Within revPBE, Zr2InC MAX phase (P63/mmc) is found to have a ΔH_f of -0.7 eV atom⁻¹.